Formula  Symmetry  System  Method  Remark  Result
orthorhombic Co₃Mn₂Si  #65  -  BEEF-vdW  -  net magnetic moment 1.50 μB/atom
SrLaAlO4  I4mm  -  GW (G0W0@r²SCAN)  -  computed band gap 5.00 eV
triclinic HfI₂Te₂  #2  -  HSE06+D3  -  volume 35.5 Å³/atom
CaCdGa3  I-4m2  -  PET-MAD-S 1.6 (machine-learned potential)  -  bulk modulus 55 GPa
InScZnO4  R3m  +2% biaxial strain in the (0001) plane  PET-OMAD-S (machine-learned potential)  -  energy relative to the unstrained cell 9.063 meV/atom; mean in-plane stress, positive in tension 5.512 GPa
triclinic C₁₆H₃₀Si₂  #2  at 1.5 GPa  r²SCAN+D3(BJ)  doubtful  mean electron effective mass 4.19 m_e
monoclinic CoGaGeSc₂  #12  -  GGA-PBEsol  -  volume 16.7 Å³/atom
tetragonal Cu₂HgS₄Ti  #121  [100] axis strained uniaxially by +0.75%  GGA-PBEsol  -  computed band gap 0.31 eV
tetragonal PdTi  #129  -  r²SCAN  -  formation energy -0.54 eV/atom
trigonal AgAuIn₂Ni  #156  [112̄0] axis strained uniaxially by -2%  PET-OMat-S (machine-learned potential)  -  volume 19.5 Å³/atom
trigonal Cl₆CuNiTl₂  #164  -  PET-OMat-S (machine-learned potential)  -  formation energy -0.90 eV/atom
hexagonal AuIn₂IrMg₄  #187  -  GGA-PBEsol  -  density of states within about 0.2 eV of the Fermi level 0.362 states/eV per atom; shear modulus (Hill average) 30.72 GPa; Young's modulus (Hill average) 81.89 GPa; elastic constant C11 144.4 GPa; elastic constant C12 97.15 GPa; elastic constant C13 37.13 GPa